First-principles data

Crystal	Space group	Case	Theory	Result
InAlPAs	P-4m2	Cd substituting for Al, 12.5% Cd	HSE06	calculated energy gap between occupied and unoccupied states 0.000 eV
Zr3TaSe8	No. 166	nanosheet, 1L	HSE06+D3(BJ)	E_vac − EF 4.99 eV